Computed values

Sc3Pd2In4 [P-6], neutral Sc-on-In antisite (9-fold site), 27-atom cell by DFT-HSE06 => DOS within ~0.4 eV of EF 0.379 states/eV per atom
Rh2NiZn3 [P-3m1] by DFT (LDA) => DOS within ~0.4 eV of EF 0.578 states/eV per atom
VNi2Si3 [P-4m2] by OFR2 => DOS within ~0.4 eV of EF 0.624 states/eV per atom
Co5Se8 [I-4m2], point defect O(i)⁰, calculated in a cell of 26 atoms by r²SCAN-L => DOS within ~0.4 eV of EF 0.661 states/eV per atom
Cr3Si-type SnMo3 by DFT (LDA) => DOS within ~0.4 eV of EF 0.582 states/eV per atom
ZnCa3O [R-3m], point defect F(O), sublattice concentration 1/7 by DFT-r2SCAN => DOS within ~0.4 eV of EF 0.554 states/eV per atom
W2Nb4C5 [C2], point defect Se(C) (site 4 of 5), sublattice concentration 1/15 by DFT-HSE06 => DOS within ~0.4 eV of EF 0.329 states/eV per atom
Ir2AuZn3 [Cmmm] by HISS => DOS within ~0.4 eV of EF 0.155 states/eV per atom
V9Te8 [P1], point defect Mo(V) (site 1 of 9), sublattice concentration 1/18 by DFT-r2SCAN => DOS within ~0.4 eV of EF 0.602 states/eV per atom
ordered ZrIn0.5Al0.5 [P4/mmm] by DFT-PBEsol => DOS within ~0.4 eV of EF 0.652 states/eV per atom
Bi2Pd9Hf [P4/mmm], point defect N(i)⁰, calculated in a cell of 24 atoms by HSE12s => DOS within ~0.4 eV of EF 0.347 states/eV per atom
Pd13Al9 [P-3m1], Sn substituting for Al (site 1 of 3), 1 in 18 by DFT-HSE06 => DOS within ~0.4 eV of EF 0.235 states/eV per atom
MnFe2Si [Fm-3m], Li substituting for Si, 1 in 8 by vdW-DF2 => DOS within ~0.4 eV of EF 0.810 states/eV per atom, DOS spin polarization near EF 81.65 %, net spin magnetisation per cell 21 Bohr magnetons, largest local spin magnetic moment μ_spin 2.232 Bohr magnetons
Ga5ZnO8 [I-4m2], point defect v(O)⁰ (next to 3 Ga and 1 Zn), calculated in a cell of 28 atoms by DFT-r2SCAN => DOS within ~0.4 eV of EF 0.099 states/eV per atom
Ti3C2O [C2/m], point defect v(C)⁰ (site 3 of 3), calculated in a cell of 36 atoms by rev-vdW-DF2 => DOS within ~0.4 eV of EF 0.392 states/eV per atom
Ba2SrAg [R3m], neutral Ba vacancy (3-fold site), 28-atom cell by DFT-HSE06 => DOS within ~0.4 eV of EF 1.023 states/eV per atom
Ni2Co7Y3 [C2/m] by DFT-PBEsol (remark: doubtful: it relaxed to a cell whose proportions differ from the given one's by over 8%) => DOS within ~0.4 eV of EF 1.229 states/eV per atom, DOS spin polarization near EF -47.47 %, largest local spin magnetic moment μ_spin 1.223 Bohr magnetons
SnGe2 [Cm], point defect As(Ge) (site 6 of 8), sublattice concentration 1/24 by BLYP => DOS within ~0.4 eV of EF 0.184 states/eV per atom
HgSn2S3 [I4/mmm], point defect S(Sn)⁰, calculated in a cell of 30 atoms by r²SCAN+SOC => DOS within ~0.4 eV of EF 0.311 states/eV per atom
Ru6YP4 [P-6m2] by DFT-HSE06 => DOS within ~0.4 eV of EF 0.311 states/eV per atom
CrZr2LaN4 [P21/m] by HISS => DOS within ~0.4 eV of EF 0.206 states/eV per atom
Ag2CaGe2 [Fmmm] by AM05 => DOS within ~0.4 eV of EF 0.325 states/eV per atom
Mo2RuNiSi2 [R3m], neutral Si vacancy (10-fold site), 24-atom cell by DFT-r2SCAN => DOS within ~0.4 eV of EF 0.651 states/eV per atom, DOS spin polarization near EF 32.86 %, net spin magnetisation per cell 3.579 Bohr magnetons, largest local spin magnetic moment μ_spin 0.679 Bohr magnetons
dinickel germanide (Ni2Ge) [P63/mmc], point defect Ta(Ge), with 25% tantalum by r²SCAN+SOC => DOS within ~0.4 eV of EF 0.624 states/eV per atom
Al6PtNi3Ru2 [P4/mmm], point defect Ag(Ru), sublattice concentration 1/8 by r²SCAN+SOC => DOS within ~0.4 eV of EF 0.364 states/eV per atom
Sn2In2AuAg [P-4m2] by DFT-PBEsol (remark: doubtful) => DOS within ~0.4 eV of EF 0.355 states/eV per atom
CoRu3V4 [P4/mmm], point defect Fe(Ru) (8-fold site), sublattice concentration 1/12 by DFT-PBEsol => DOS within ~0.4 eV of EF 1.323 states/eV per atom, DOS spin polarization near EF 8.28 %, net spin magnetisation per cell 9.973 Bohr magnetons, largest local spin magnetic moment μ_spin 1.895 Bohr magnetons
TaTiCrC3 [Cm], point defect v(Ta)⁰ (site 1 of 2), calculated in a cell of 24 atoms by DFT-PBEsol => DOS within ~0.4 eV of EF 0.430 states/eV per atom, net spin magnetisation per cell 0.000 Bohr magnetons, largest local spin magnetic moment μ_spin 0.000 Bohr magnetons
Al12WNb2Ti [Cmm2], point defect v(Nb)⁰ (site 2 of 2), calculated in a cell of 48 atoms by HSEsol => DOS within ~0.4 eV of EF 0.171 states/eV per atom
PtPdGe [P31m] by DFT-PBEsol => DOS within ~0.4 eV of EF 0.227 states/eV per atom
ScZrS [P4/nmm], Sb substituting for Sc, 1 in 8 by r²SCAN+SOC => DOS within ~0.4 eV of EF 0.625 states/eV per atom
YRuPO [P4/nmm], neutral O vacancy, 32-atom cell by HSEsol => DOS within ~0.4 eV of EF 0.176 states/eV per atom